{"formula": "appearance of Cl⁺ from gaseous CFCl2 under electron impact (co-products: CFCl + 2 e⁻)", "xc": "CCSD(T)//ωB97X-D3(BJ)", "remark": "not checked against measurements", "thermochemical threshold Eth(0 K) [eV]": 15.33}
{"formula": "gas-phase dissociative ionization e⁻ + Zn(OiPr) → Zn + OiPr⁺ (rearranged) + 2 e⁻", "xc": "ωB97M-V//ωB97X-D3(BJ)", "remark": "not checked against measurements", "thermochemical threshold Eth(0 K) [eV]": 6.76}
{"formula": "the gas-phase ion-pair formation e⁻ + SiH(SiH3)2 → SiH3SiH⁻ + SiH3⁺ + e⁻", "xc": "r2SCAN-D4//ωB97X-D3(BJ)", "remark": "not checked against measurements", "thermochemical threshold Eth(0 K) [eV]": 9.20}
{"formula": "gas-phase dissociative electron attachment e⁻ + AsH2(OtBu) → AsH2 + OtBu⁻", "xc": "PBE0-D3(BJ)//ωB97X-D3(BJ)", "remark": "not checked against measurements", "thermochemical threshold Eth(0 K) [eV]": 1.00}
{"formula": "gas-phase dissociative ionization e⁻ + SnCl2(SMe2) → SnCl2⁺ + Me2S + 2 e⁻", "xc": "r2SCAN-D4//ωB97X-D3(BJ)", "remark": "not checked against measurements", "thermochemical threshold Eth(0 K) [eV]": 10.73}
{"formula": "gas-phase dissociative electron attachment e⁻ + ZnEtCl → ZnCl⁻ + C2H5", "xc": "PBE0-D3(BJ)//ωB97X-D3(BJ)", "remark": "not checked against measurements", "thermochemical threshold Eth(0 K) [eV]": 0.76}
{"formula": "gas-phase dissociative ionization e⁻ + RuCpCl(CO) → RuCpCl + CO⁺ + 2 e⁻", "xc": "r2SCAN-D4//ωB97X-D3(BJ)", "remark": "not checked against measurements", "thermochemical threshold Eth(0 K) [eV]": 15.68}
{"formula": "the gas-phase dissociative ionization e⁻ + CFI2 → CI2⁺ + F + 2 e⁻", "xc": "CCSD(T)//ωB97X-D3(BJ)", "remark": "not checked against measurements", "thermochemical threshold Eth(0 K) [eV]": 12.33}